Simulation summary

compound & symmetry & theory & remark & result \\
\hline
SrCaNCl & R3m & r²SCAN & doubtful & hole effective mass mh* harmonically averaged over directions 2.817 mₑ \\
In2BAlSb2P2 & P1 & r²SCAN+rVV10 & - & hole effective mass mh* harmonically averaged over directions 0.141 mₑ \\
ordered Ca2Mg0.5Zn0.5O3 & C2/m & PBEsol & doubtful & hole effective mass mh* harmonically averaged over directions 1.438 mₑ \\
ordered Mg0.5Cd0.5I & P6_3/mmc & PBEsol & - & hole effective mass mh* harmonically averaged over directions 0.667 mₑ \\
Ca4NSbTe & Cmcm & r²SCAN+rVV10 & - & hole effective mass mh* harmonically averaged over directions 0.303 mₑ \\
ZnIn4Sb4S & R3m & HSE06 & doubtful: the gap is so narrow that the bands may be inverted & hole effective mass mh* harmonically averaged over directions 0.065 mₑ \\
CaMnSiCO6 & R3 & PBEsol & doubtful & hole effective mass mh* harmonically averaged over directions 4.799 mₑ \\
gallium aluminum arsenide GaAl2As3 & C222 & WC & - & hole effective mass mh* harmonically averaged over directions 0.179 mₑ \\
In4BAsP2Sb2 & Cm & HSE06 & - & hole effective mass mh* harmonically averaged over directions 0.106 mₑ; E_mix (ref. In4BAs3Sb2 and In4BP3Sb2, both Cm) -2.219 meV per atom \\
lutetium hafnium oxide Lu2HfO5 & C2/c & r²SCAN & doubtful: two programs disagree under PBEsol & hole effective mass mh* harmonically averaged over directions 2.167 mₑ \\
cadmium lead selenide Cd3PbSe4 & R3m & PBEsol & - & hole effective mass mh* harmonically averaged over directions 0.708 mₑ \\
AgZnVSO3 & P1 & TASK & doubtful & hole effective mass mh* harmonically averaged over directions 1.550 mₑ \\